PET-OMAD-S (machine-learned potential) predicts that a neutral lithium vacancy defect in hexagonal LiPt [P-6m2, no. 187] (36-atom cell, Pt-rich growth conditions) has a formation enthalpy of 0.14 eV. LDA gives a neutral S interstitial in 1T-NbS2 [P-3m1] (under +1% of biaxial strain in the (0001) plane, 27-atom cell, Nb-rich) (remark: doubtful: it includes the strain energy of another functional's geometry) a formation enthalpy of 3.48 eV. MACE-MPA-0+D3(BJ) (machine-learned potential) gives the neutral oxygen self-interstitial in cubic BaSrZrTiO6 [F-43m, no. 216] (relative to the pure elements, supercell of 30 atoms) a formation enthalpy of 3.02 eV. PBE gives a neutral Br-on-Cl antisite (site 1 of 2) in Li5Cl4Br [I4/mmm] (50-atom cell, from the pure elements) (remark: doubtful: it includes the strain energy of another functional's geometry) a formation enthalpy of 0.55 eV. LDA gives a neutral sulfur vacancy defect (next to 3 Hf) in a sheet of Hf2ZrS6 (relative to the pure elements, supercell of 27 atoms) (remark: doubtful: it includes the strain energy of another functional's geometry) a formation enthalpy of 3.34 eV. r²SCAN predicts that a neutral tungsten antisite on the aluminum site in tetragonal TaNb2W4Al [P4/mmm, no. 123] (relative to the pure elements, supercell of 32 atoms) has a formation enthalpy of -0.98 eV. r²SCAN gives a neutral silver vacancy defect (next to 8 Ag and 4 Sn) in tetragonal Ag6InSn [P4/mmm, no. 123] (relative to the pure elements, supercell of 32 atoms) (remark: doubtful: it includes the strain energy of another functional's geometry) a formation enthalpy of 0.32 eV. PET-MAD-S 1.6 (machine-learned potential) gives a neutral strontium vacancy defect (4-fold site) in tetragonal Sr3Hg2 [P4/mbm, no. 127] (30-atom cell, Sr-rich growth conditions) a formation enthalpy of 0.92 eV.